## Pt2InSi2 [C2/m]
r2SCAN results
enthalpy of formation: -0.52 eV per atom

## Li8Bi2Po [Immm]
r2SCAN results
enthalpy of formation: -0.72 eV per atom

## Cs2CdSnI6 [Fm-3m]
r²SCAN+rVV10 results
E_above_hull: 31 meV atom⁻¹
cohesive energy of the solid: 2.59 eV per atom
D_calc: 4.75 g/cc
ΔH_f (incl. SOC): -1.069 eV per atom

## Mg3Rh5Si2 [P4/mbm]
r2SCAN results
CIELAB lightness L*: 78
a* (CIELAB colour): 1
b*: 6
C* value in CIELAB color space: 6